Task: estimate the ωB97X-D3(BJ) result for gaseous C2Cl4⁺ (doublet, cation of: tetrachloroethylene).
Answer: C-Cl bond length 1.657 Å and C-C distance 1.424 Å